When a pair made of Zn on the In site and a vacant In site in bixbyite In2O3 (Ia-3) (on the In site with 6 O neighbours at a mean 2.18 Å and the In site with 6 O neighbours at a mean 2.19 Å, net spin 4 μB at charge +2 and 3 μB at charge +1) is calculated with HISS (remark: the same atoms are lower as another defect; the spin is unsure), the mass-weighted displacement ΔQ between the charge states (+2/+1) is 3.16 amu^½ Å and the largest displacement of an atom between the charge states (+2/+1) is 0.18 Å.
When a pair made of an interstitial H atom and an O interstitial in m-HfO2 (net spin 1 μB at charge 0 and 0 μB at charge -1) is calculated with r2SCAN (remark: one charge is never the lowest (negative U)), the mass-weighted displacement ΔQ between the charge states (0/-1) is 3.42 amu^½ Å and the largest displacement of an atom between the charge states (0/-1) is 0.19 Å.
We ran HSE06 on interstitial H near the interface of nitrided SiO2 on Si(110) (9.4 Å into the Si from interface 1, bonded to 2 Si at charge +1, bonded to 1 Si at charge -1) (remark: one site in one model; its depth differs with its charge; this method missed its lab check; includes rebonding) and found that its mass-weighted displacement ΔQ between the charge states (+1/-1) is 5.1 amu^½ Å.
When P on Si's site in ZrSiO4 (I41/amd) (net spin 0 μB at charge +1 and 1 μB at charge 0) is calculated with DD-r²SCAN (remark: one charge is never the lowest (negative U)), the mass-weighted displacement ΔQ between the charge states (+1/0) is 1.35 amu^½ Å and the largest displacement of an atom between the charge states (+1/0) is 0.09 Å.
We ran HSE06 on Mg on the B site in cubic BN (net spin 1 μB at charge 0 and 0 μB at charge -1) and found that its mass-weighted displacement ΔQ between the charge states (0/-1) is 0.43 amu^½ Å and its largest displacement of an atom between the charge states (0/-1) is 0.06 Å.
When P on Si's site next to P on Si's site in beta-Si3N4 (P63/m) (net spin 1 μB at charge +1 and 0 μB at charge 0, in a metastable form at charge +1) is calculated with DD-r²SCAN (remark: it has rearranged away from the named sites; one charge is never the lowest (negative U)), the mass-weighted displacement ΔQ between the charge states (+1/0) is 2.16 amu^½ Å and the largest displacement of an atom between the charge states (+1/0) is 0.36 Å.
We ran r2SCAN on Sn on Si's site next to interstitial C in diamond cubic Si (Fd-3m) (net spin 1 μB at charge +1 and 0 μB at charge 0) and found that its mass-weighted displacement ΔQ between the charge states (+1/0) is 0.93 amu^½ Å and its largest displacement of an atom between the charge states (+1/0) is 0.10 Å.
We ran HSE06 on Ni on the Al site in sapphire (Al2O3) (net spin 2 μB at charge -1 and 1 μB at charge -2) and found that its mass-weighted displacement ΔQ between the charge states (-1/-2) is 2.44 amu^½ Å and its largest displacement of an atom between the charge states (-1/-2) is 0.26 Å.
We ran HISS on a pair made of a Si-on-C antisite and an interstitial F atom in 4H-SiC (P63mc) (on the hexagonal site of C, net spin 0 μB at charge +1 and 1 μB at charge 0, in a metastable form at charge +1) (remark: one charge is never the lowest (negative U)) and found that its mass-weighted displacement ΔQ between the charge states (+1/0) is 5.60 amu^½ Å and its largest displacement of an atom between the charge states (+1/0) is 0.94 Å.
When a pair made of C on the Si site and an interstitial F atom in α-quartz SiO2 (net spin 0 μB at charge +1 and 1 μB at charge 0) is calculated with DD-r²SCAN (remark: the same atoms are lower as another defect; it has rearranged away from the named sites), the mass-weighted displacement ΔQ between the charge states (+1/0) is 11.81 amu^½ Å and the largest displacement of an atom between the charge states (+1/0) is 1.52 Å.
We ran HISS on Ir on the Ti site in tetragonal SrTiO3 (I4/mcm) (net spin 2 μB at charge +1 and 1 μB at charge 0) (remark: depends on the cell's size; may include a distortion of the host itself) and found that its mass-weighted displacement ΔQ between the charge states (+1/0) is 1.67 amu^½ Å and its largest displacement of an atom between the charge states (+1/0) is 0.10 Å.